When zinc metastannate (C2/m) is calculated with DFT (PBEsol), the electron effective mass is 0.26 m0.

When ScBiAl2O6 (P4/mmm) (using the LuBiAl2O6 cell parameters) is calculated with DFT (r2SCAN) (remark: doubtful), the m_h* (harmonic average over directions) is 1.532 m0.